DFT results

Formula; System; Theory; Remark; Surface reaction energy ΔE, each adsorbate in its own cell [eV]
CCHCHCCHC* dissociation into CCHCHC* and CHC* on O-precovered Ru(0001) (9.8 O/nm²); surface cell area 1.02 nm²; optB88-vdW//rev-vdW-DF2; not checked against measurements; 0.51
surface reaction MoOCl(a) → MoO(a) + Cl(a) on the Si termination of hexagonal MoSi2(10-11); -; optB88-vdW//rev-vdW-DF2; this method puts whole depositions too far uphill; 0.28
reaction Al(CH3)* → Al* + CH3* on Al/Sc-terminated Al3Sc(111) precovered with 13.8 Al per nm²; surface cell area 1.16 nm²; rev-vdW-DF2; this method puts whole depositions too far uphill; 0.39
cyclo[CH2CH2CH2CH2CH2]_ads → cyclo[CH2CH2CH2CH2CH]_ads + H_ads at the rhodium (111) surface; -; optB88-vdW//rev-vdW-DF2; not checked against measurements; 0.08